Q: What does r2SCAN+rVV10 give for hexagonal WB2(0001) covered by hexagonal VB2(10-11)?
A: The work of separation is 5.02 J/m², the shortest distance across is 2.20 Å and the contact potential is -0.179 eV.

Task: estimate the r2SCAN+rVV10 with HSE06 band edges result for a cubic GaAs(110)/tetragonal SnO(001) heterostructure.
Answer: valence offset (film less substrate) -0.0468 eV and conduction offset (film less substrate) 1.02 eV

Task: estimate the r2SCAN+rVV10 result for trirutile Bi2MgO6(101) covered by hexagonal Ru(0001) (remark: this method failed a lab check: work of separation).
Answer: work of separation 4.30 J/m²

Q: What does r2SCAN+rVV10 with HSE06 band edges give for Fm-3m TiN(100) on Fm-3m CaF2(110) (remark: this method failed a lab check: a barrier's change between two metals on one substrate)?
A: The electron barrier is 2.26 eV and the hole barrier is 7.23 eV.

Q: What does HSE06 with spin–orbit coupling give for an In0.1875Al0.0625Ga0.75N/AlN heterostructure on a (10−10) Al0.3125Ga0.6875N substrate (remark: this method failed a lab check: barrier for holes)?
A: The hole barrier from the first layer into the second is 0.964 eV.

Q: What does r2SCAN+rVV10 give for cubic BaZrO3(110) covered by cubic MgAl2O4(110), coincidence cell 2?
A: The work of separation is 2.81 J/m², the shortest distance across is 1.83 Å and the interface dipole is 0.914 eV.

Q: What does HSE06 with spin–orbit coupling give for a Ga0.1875In0.8125As/AlSb heterostructure on a (001) InAs substrate?
A: The electron barrier from the first layer into the second is 1.32 eV, the hole barrier from the first layer into the second is -0.167 eV, the computed first layer's gap is 0.262 eV and the computed second layer's gap is 1.42 eV.

Q: What does r2SCAN give for a PtMgY(10-10) slab (P-62m)?
A: The surface energy is 1.26 J/m².